Simulation summary

- Hf2Ti3MoN6 in P-3m1: LDA (remark: doubtful: it includes the strain energy of another functional's geometry) heat of formation -1.88 eV atom⁻¹
- Ba<sub>2</sub>Ag<sub>2</sub>S<sub>2</sub>Se in C2/m, #12, under biaxial strain of +3% in the (001) plane, other dimensions fixed: SevenNet-l3i5 (machine-learned potential) lowest ω<sub>opt</sub>(Γ) (< 0 if imaginary) 41.24 cm⁻¹
- CdIn<sub>2</sub>GeSb<sub>2</sub>As<sub>2</sub> in Fmm2, #42: SG4 cell volume per atom 29.5 Å³/atom
- KAlSiO<sub>4</sub> in I-4, #82: HSE06 calculated energy gap 6.40 eV